First-principles data

formula & symmetry & method & remark & result \\
\hline
AlLuOY$_{2}$ & P4/mmm & DFT-PBEsol & - & atomic volume 19.9 Å3/atom \\
GaAl$_4$As$_3$Bi$_2$ & #160 & PET-OMAD-S (machine-learned potential) & - & atomic volume 26.1 Å3/atom \\
Sn$_3$Cu$_4$Au & #25 & HISS+SOC & - & calculated band gap 0.00 eV \\
AlAg$_8$ & #139 & HSE03 & - & atomic volume 17.4 Å3/atom \\
Zr$_3$Mg$_5$ & #139 & DFT-r2SCAN & - & formation enthalpy 0.09 eV/atom \\
Hf2ZrCN2 & I4/mmm & DFT-PBEsol & - & incompressibility 267 GPa \\
Al$_2$Ga$_3$InSb$_6$ & #21 & PBEsol+D3(BJ) & doubtful: it includes the strain energy of another functional's geometry & formation enthalpy -0.03 eV/atom \\
Ag$_3$Mg$_2$Ca & #123 & WC & doubtful: it includes the strain energy of another functional's geometry & formation enthalpy -0.26 eV/atom \\